Calculated properties

According to Boltzmann equation in PET-MAD, on a structure that the potential relaxed and DFT didn't, CdGeP2 (I-42d) (temperature: 300) has a mean lattice thermal conductivity κ_L at 300 K (BTE, machine learning potential) of 13.25 W/m-K, a BTE-calculated κ_latt in the direction of easiest heat flow at 300 K (ML interatomic potential) of 13.47 W/m-K, a smallest principal value of the MLIP-based BTE lattice thermal conductivity tensor at 300 K of 12.79 W/m-K, a ratio of largest to smallest principal lattice thermal conductivity at 300 K from the phonon Boltzmann equation with a machine-learnt potential of 1.05, a κ_L,avg (300 K, isotopically pure, BTE, MLIP) of 13.72 W/m-K and a mean relative phonon linewidth at 300 K (BTE, machine-learning potential) of 0.80 %. Experimentally, CdGeP2 (I-42d) has a thermal conductivity of 11 W/(m K) (298 K).
According to Boltzmann equation in PET-OMat, on a structure that the potential relaxed and DFT didn't, CaV3O8 (#11) (temperature: 300) (remark: without scattering by spins) has a mean lattice thermal conductivity κ_L at 300 K (BTE, machine learning potential) of 2.24 W/m-K, a BTE-calculated κ_latt in the direction of easiest heat flow at 300 K (ML interatomic potential) of 3.37 W/m-K, a smallest principal value of the MLIP-based BTE lattice thermal conductivity tensor at 300 K of 1.21 W/m-K, a ratio of largest to smallest principal lattice thermal conductivity at 300 K from the phonon Boltzmann equation with a machine-learnt potential of 2.79, a κ_L,avg (300 K, isotopically pure, BTE, MLIP) of 2.24 W/m-K and a κ_L along a at 300 K (MLIP, BTE) of 1.26 W/m-K.
According to Boltzmann equation in PET-MAD, on a structure that the potential relaxed and DFT didn't, Ca2GeO4 (Pnma) (temperature: 300) has a mean lattice thermal conductivity κ_L at 300 K (BTE, machine learning potential) of 6.72 W/m-K, a BTE-calculated κ_latt in the direction of easiest heat flow at 300 K (ML interatomic potential) of 8.08 W/m-K, a smallest principal value of the MLIP-based BTE lattice thermal conductivity tensor at 300 K of 4.80 W/m-K, a ratio of largest to smallest principal lattice thermal conductivity at 300 K from the phonon Boltzmann equation with a machine-learnt potential of 1.68, a κ_L,avg (300 K, isotopically pure, BTE, MLIP) of 6.80 W/m-K and a mean relative phonon linewidth at 300 K (BTE, machine-learning potential) of 1.64 %. As measured, Ca2GeO4 (cunyite, Pnma) has a thermal conductivity of 0.03 W/(cm K) (298 K, Cr4+-doped laser crystal).
According to Boltzmann equation in PET-MAD, on a structure that the potential relaxed and DFT didn't, LaIn3N4 (#8) (temperature: 300) has a mean lattice thermal conductivity κ_L at 300 K (BTE, machine learning potential) of 19.15 W/m-K, a BTE-calculated κ_latt in the direction of easiest heat flow at 300 K (ML interatomic potential) of 23.52 W/m-K, a smallest principal value of the MLIP-based BTE lattice thermal conductivity tensor at 300 K of 15.29 W/m-K, a ratio of largest to smallest principal lattice thermal conductivity at 300 K from the phonon Boltzmann equation with a machine-learnt potential of 1.54, a κ_L,avg (300 K, isotopically pure, BTE, MLIP) of 19.19 W/m-K and a mean relative phonon linewidth at 300 K (BTE, machine-learning potential) of 0.60 %.
According to Boltzmann equation in PET-MAD, on a structure that the potential relaxed and DFT didn't, LiYCl4 (I41/a) (temperature: 300) has a mean lattice thermal conductivity κ_L at 300 K (BTE, machine learning potential) of 1.46 W/m-K, a BTE-calculated κ_latt in the direction of easiest heat flow at 300 K (ML interatomic potential) of 1.46 W/m-K, a smallest principal value of the MLIP-based BTE lattice thermal conductivity tensor at 300 K of 1.45 W/m-K, a ratio of largest to smallest principal lattice thermal conductivity at 300 K from the phonon Boltzmann equation with a machine-learnt potential of 1.01, a κ_L,avg (300 K, isotopically pure, BTE, MLIP) of 1.47 W/m-K and a mean relative phonon linewidth at 300 K (BTE, machine-learning potential) of 5.00 %.
At the Boltzmann equation in PET-MAD, on a structure that the potential relaxed and DFT didn't level, BiO2 (C2/c) (temperature: 300) shows a mean lattice thermal conductivity κ_L at 300 K (BTE, machine learning potential) of 4.48 W/m-K, a BTE-calculated κ_latt in the direction of easiest heat flow at 300 K (ML interatomic potential) of 5.99 W/m-K, a smallest principal value of the MLIP-based BTE lattice thermal conductivity tensor at 300 K of 3.44 W/m-K, a ratio of largest to smallest principal lattice thermal conductivity at 300 K from the phonon Boltzmann equation with a machine-learnt potential of 1.74, a κ_L,avg (300 K, isotopically pure, BTE, MLIP) of 4.49 W/m-K and a mean relative phonon linewidth at 300 K (BTE, machine-learning potential) of 2.13 %.
At the Boltzmann equation in PET-OMat, on a structure that the potential relaxed and DFT didn't level, spinel LiCrGeO4 (#74) (temperature: 300) (remark: without scattering by spins) shows a mean lattice thermal conductivity κ_L at 300 K (BTE, machine learning potential) of 19.77 W/m-K, a BTE-calculated κ_latt in the direction of easiest heat flow at 300 K (ML interatomic potential) of 21.36 W/m-K, a smallest principal value of the MLIP-based BTE lattice thermal conductivity tensor at 300 K of 17.72 W/m-K, a ratio of largest to smallest principal lattice thermal conductivity at 300 K from the phonon Boltzmann equation with a machine-learnt potential of 1.21, a κ_L,avg (300 K, isotopically pure, BTE, MLIP) of 20.31 W/m-K and a κ_L along a at 300 K (MLIP, BTE) of 21.36 W/m-K.
At the Boltzmann equation in PET-OMat, on a structure that the potential relaxed and DFT didn't level, TiV2O4 (#12) (temperature: 300) (remark: without scattering by spins) shows a mean lattice thermal conductivity κ_L at 300 K (BTE, machine learning potential) of 8.44 W/m-K, a BTE-calculated κ_latt in the direction of easiest heat flow at 300 K (ML interatomic potential) of 9.85 W/m-K, a smallest principal value of the MLIP-based BTE lattice thermal conductivity tensor at 300 K of 5.63 W/m-K, a ratio of largest to smallest principal lattice thermal conductivity at 300 K from the phonon Boltzmann equation with a machine-learnt potential of 1.75, a κ_L,avg (300 K, isotopically pure, BTE, MLIP) of 8.46 W/m-K and a κ_L along a at 300 K (MLIP, BTE) of 6.69 W/m-K.
At the Boltzmann equation in PET-MAD, on a structure that the potential relaxed and DFT didn't level, CuInSiTe4 (#82) (temperature: 300) shows a mean lattice thermal conductivity κ_L at 300 K (BTE, machine learning potential) of 4.70 W/m-K, a BTE-calculated κ_latt in the direction of easiest heat flow at 300 K (ML interatomic potential) of 6.04 W/m-K, a smallest principal value of the MLIP-based BTE lattice thermal conductivity tensor at 300 K of 4.02 W/m-K, a ratio of largest to smallest principal lattice thermal conductivity at 300 K from the phonon Boltzmann equation with a machine-learnt potential of 1.50, a κ_L,avg (300 K, isotopically pure, BTE, MLIP) of 4.77 W/m-K and a mean relative phonon linewidth at 300 K (BTE, machine-learning potential) of 1.14 %.
At the Boltzmann equation in PET-MAD, on a structure that the potential relaxed and DFT didn't level, Cu3TaTeSe2S (#8) (temperature: 300) shows a mean lattice thermal conductivity κ_L at 300 K (BTE, machine learning potential) of 4.28 W/m-K, a BTE-calculated κ_latt in the direction of easiest heat flow at 300 K (ML interatomic potential) of 4.44 W/m-K, a smallest principal value of the MLIP-based BTE lattice thermal conductivity tensor at 300 K of 4.04 W/m-K, a ratio of largest to smallest principal lattice thermal conductivity at 300 K from the phonon Boltzmann equation with a machine-learnt potential of 1.10, a κ_L,avg (300 K, isotopically pure, BTE, MLIP) of 4.31 W/m-K and a mean relative phonon linewidth at 300 K (BTE, machine-learning potential) of 2.31 %.
At the Boltzmann equation in PET-OMat, on a structure that the potential relaxed and DFT didn't level, Mg4VO5 (#87) (temperature: 300) (remark: without scattering by spins) shows a mean lattice thermal conductivity κ_L at 300 K (BTE, machine learning potential) of 22.33 W/m-K, a BTE-calculated κ_latt in the direction of easiest heat flow at 300 K (ML interatomic potential) of 24.07 W/m-K, a smallest principal value of the MLIP-based BTE lattice thermal conductivity tensor at 300 K of 21.46 W/m-K, a ratio of largest to smallest principal lattice thermal conductivity at 300 K from the phonon Boltzmann equation with a machine-learnt potential of 1.12, a κ_L,avg (300 K, isotopically pure, BTE, MLIP) of 23.14 W/m-K and a κ_L along a at 300 K (MLIP, BTE) of 21.46 W/m-K.
At the Boltzmann equation in PET-MAD, on a structure that the potential relaxed and DFT didn't level, CaSc2Te4 (#12) (temperature: 300) shows a mean lattice thermal conductivity κ_L at 300 K (BTE, machine learning potential) of 2.99 W/m-K, a BTE-calculated κ_latt in the direction of easiest heat flow at 300 K (ML interatomic potential) of 4.18 W/m-K, a smallest principal value of the MLIP-based BTE lattice thermal conductivity tensor at 300 K of 1.75 W/m-K, a ratio of largest to smallest principal lattice thermal conductivity at 300 K from the phonon Boltzmann equation with a machine-learnt potential of 2.39, a κ_L,avg (300 K, isotopically pure, BTE, MLIP) of 3.03 W/m-K and a mean relative phonon linewidth at 300 K (BTE, machine-learning potential) of 1.94 %.
At the Boltzmann equation in PET-MAD, on a structure that the potential relaxed and DFT didn't level, cubic CdIn2S4 (temperature: 300) shows a mean lattice thermal conductivity κ_L at 300 K (BTE, machine learning potential) of 4.65 W/m-K, a BTE-calculated κ_latt in the direction of easiest heat flow at 300 K (ML interatomic potential) of 4.65 W/m-K, a smallest principal value of the MLIP-based BTE lattice thermal conductivity tensor at 300 K of 4.65 W/m-K, a ratio of largest to smallest principal lattice thermal conductivity at 300 K from the phonon Boltzmann equation with a machine-learnt potential of 1.00, a κ_L,avg (300 K, isotopically pure, BTE, MLIP) of 4.67 W/m-K and a mean relative phonon linewidth at 300 K (BTE, machine-learning potential) of 2.43 %.
According to Boltzmann equation in PET-MAD, on a structure that the potential relaxed and DFT didn't, Ga3O3(AsO4) (#160) (temperature: 300) has a mean lattice thermal conductivity κ_L at 300 K (BTE, machine learning potential) of 4.30 W/m-K, a BTE-calculated κ_latt in the direction of easiest heat flow at 300 K (ML interatomic potential) of 4.59 W/m-K, a smallest principal value of the MLIP-based BTE lattice thermal conductivity tensor at 300 K of 4.16 W/m-K, a ratio of largest to smallest principal lattice thermal conductivity at 300 K from the phonon Boltzmann equation with a machine-learnt potential of 1.10, a κ_L,avg (300 K, isotopically pure, BTE, MLIP) of 4.31 W/m-K and a mean relative phonon linewidth at 300 K (BTE, machine-learning potential) of 4.46 %.
At the Boltzmann equation in PET-MAD, on a structure that the potential relaxed and DFT didn't level, La3ScO6 (#206) (temperature: 300) shows a mean lattice thermal conductivity κ_L at 300 K (BTE, machine learning potential) of 3.12 W/m-K, a BTE-calculated κ_latt in the direction of easiest heat flow at 300 K (ML interatomic potential) of 3.12 W/m-K, a smallest principal value of the MLIP-based BTE lattice thermal conductivity tensor at 300 K of 3.12 W/m-K, a ratio of largest to smallest principal lattice thermal conductivity at 300 K from the phonon Boltzmann equation with a machine-learnt potential of 1.00, a κ_L,avg (300 K, isotopically pure, BTE, MLIP) of 3.12 W/m-K and a mean relative phonon linewidth at 300 K (BTE, machine-learning potential) of 3.71 %.
At the Boltzmann equation in PET-MAD, on a structure that the potential relaxed and DFT didn't level, Cu2MgSiTe4 (#121) (temperature: 300) shows a mean lattice thermal conductivity κ_L at 300 K (BTE, machine learning potential) of 7.88 W/m-K, a BTE-calculated κ_latt in the direction of easiest heat flow at 300 K (ML interatomic potential) of 8.14 W/m-K, a smallest principal value of the MLIP-based BTE lattice thermal conductivity tensor at 300 K of 7.37 W/m-K, a ratio of largest to smallest principal lattice thermal conductivity at 300 K from the phonon Boltzmann equation with a machine-learnt potential of 1.10, a κ_L,avg (300 K, isotopically pure, BTE, MLIP) of 8.07 W/m-K and a mean relative phonon linewidth at 300 K (BTE, machine-learning potential) of 1.10 %.